Calculated properties

[r²SCAN+U] NiMnAl2O6 in R3: theoretical minimum direct band gap = 2.94 eV
[DFT (r2SCAN)] LiTaSiO5 in Pnma: E_form = -2.98 eV/atom
[r²SCAN+rVV10] MgC2 in P42/mnm: elongation of the Wulff polyhedron = 1, Wulff shape flatness = 1.58, Wulff area fraction of the main facet family = 49 %, ⟨γ⟩_Wulff = 0.75 J/m², formation energy of a 5 nm nanoparticle = 0.398 eV/atom, sphericity of the Wulff shape = 0.84
[DFT (r2SCAN)] Au3Al8 in Cmmm, (150) surface: electron work function = 4.18 eV